According to r2SCAN, the (001) facet of Nb4CoSi (P4/mcc, no. 124) (top layer half a plane of CoSi, then 4 Nb) has an outer atoms move out from slab middle (Co) of -0.11 Å and an outer atoms move out from slab middle (Si) of -0.12 Å.
According to r2SCAN, the (001) surface of Zr2CuSi4 (Cmcm) (ending in Zr2CuSi4 over Zr2CuSi4) has an outer atoms move out from slab middle (Zr) of -0.08 Å and an outer atoms move out from slab middle (Cu) of -0.06 Å.
At the r2SCAN level, the (131) facet of LaPdSn2 (Cmcm, no. 63) (top layer Pd, then Sn) shows an outer atoms move out from slab middle (Pd) of -0.65 Å.
According to r²SCAN+rVV10, the (11-1) surface of K3DyAs2S8 (C2/c) (ending in half a plane of K over half a plane of K, half a plane of K and S) has an outer atoms move out from slab middle (K) of -0.27 Å.